* rutile TiO$_{2}$, ruthenium dopant on a titanium site, charge +1, spin 3/2, about D2h symmetry, nucleus: Ru with 6 O at 1.92 to 1.96 Å, part of the defect and with the most spin: HSE06 (remark: transition-metal guests' couplings missed their lab check; the orbital term is left out, and may be large) isotropic HFCC of ¹⁰¹Ru 68.9 MHz, ¹⁰¹Ru uniaxial hyperfine parameter (A∥ − A$_{iso}$)/2 1.03 MHz
* w-AlN, ruthenium dopant on an aluminum site, charge -1, spin 1, about C3v symmetry, nucleus: Ru with 4 N at 2.11 to 2.13 Å, part of the defect and with the most spin: r2SCAN on HSE06 geometries (remark: transition-metal guests' couplings missed their lab check; the ground state is unsure; the orbital term is left out, and may be large) isotropic HFCC of ¹⁰¹Ru 67.8 MHz, ¹⁰¹Ru uniaxial hyperfine parameter (A∥ − A$_{iso}$)/2 27.4 MHz